## H/Si(110) (H-capped everywhere but the reacting site), band of the bend of SiH bonded to Ge and two Si (mixed with the bend of SiH bonded to three Si; 2 modes per cell) at the reacting site after the step SiH2Cl2(g) → SiHCl2* + H* (at two bonded surface atoms (bare Ge and bare Ge)), slab model with a cell area of 1.3 nm²
r2SCAN+rVV10 results
remark: the product may have lower forms
intensity-weighted band centre (harmonic): 629 cm⁻¹

## SiO2 (amorphous, surface OH: 4.1 nm⁻²), band of the bend of OH bonded to Si (mixed with the Si-O stretch of OH bonded to Si; 3 modes per cell) at the reacting site after the step O-H* + O-HfCl3* → (O)2HfCl2* + HCl (earlier: HfCl4 binds at O-H and loses Cl as HCl), slab model with a cell area of 1.5 nm²
GGA-PBEsol results
remark: such values missed their lab check in r2SCAN+rVV10; one small patch, and a learned potential made the glass; the product may have lower forms; less sure, as it couples to atoms that were held
intensity-weighted band centre (harmonic): 852 cm⁻¹